With DFT-HSE06, we obtain for BaLu₂O₄ [No. 62] a theoretical minimum vertical gap between the valence and conduction bands of 4.69 eV and a theoretical band gap including spin-orbit coupling of 4.67 eV.
Calculations on the (10-10) surface of H2SiCO [P-62m] with r²SCAN+rVV10 yield an ionization energy of 5.56 eV.
Calculations on CsB₄CN₃ [No. 194] with DFT-HSE06 yield a theoretical minimum vertical gap between the valence and conduction bands of 2.20 eV and a theoretical band gap including spin-orbit coupling of 2.20 eV.
With DFT-r2SCAN, we obtain for CuBe₇Zn₄ [No. 160] a theoretical band gap Eg of 0.00 eV.
With r²SCAN+rVV10, we obtain for the (001) surface of AgCoTe4 [P21/c] a surface formation energy of 0.50 J/m².
Calculations on MgScReN₄ [No. 63] with DFT-r2SCAN yield a density ρ of 5.80 g cm⁻³ and an atomization energy per atom of 5.57 eV/atom.
Calculations on Na₂PoO₄ [No. 60] with DFT-r2SCAN yield a mean atomic volume of 14.1 Å^3/atom.
With r²SCAN+U, we obtain for Mg₁₇Ni₁₈RhO₃₆ [No. 2] a heat of formation of -2.07 eV/atom.
With DFT-HSE06, we obtain for Li4Al4AsSe6Br [F-43m] a theoretical band gap Eg of 3.30 eV.
Calculations on H₃P₅O₉ [No. 2] with DFT-r2SCAN yield a mean atomic volume of 16.3 Å^3/atom.
Calculations on a (101̄1) slab of NiAs-type CuSn (slab: large) with DFT-r2SCAN yield a r2SCAN-calculated hydrogen adsorption energy ΔE_H of 0.05 eV, a CO adsorption energy (r2SCAN) of -0.58 eV and an atomic hydrogen adsorption energy minus CO adsorption energy from the r²SCAN meta-GGA of 0.64 eV.
With DFT-r2SCAN, we obtain for a (101̄0) slab of FeNi₅Ge₃ [No. 193] a surface formation energy of 1.31 J/m².
With DFT-r2SCAN, we obtain for Zr2NiP2 [P63/mmc] a B0 of 168 GPa.
With r²SCAN+rVV10, we obtain for RbCuWTe4 [I-4] a net magnetic moment μ of 0.00 μB/atom.
With r²SCAN+rVV10, we obtain for Cd₂BeTe₃ [No. 9] a heat of formation of -0.48 eV/atom.
Calculations on BaYGe [No. 139] with DFT-r2SCAN yield a B0 of 34 GPa.